DFT results

Compound; Symmetry; Functional; avg. NN distance at the V site (11 neighbors) [angstrom]
NiV5Ge4; Pm, no. 6; PBEsol; 2.620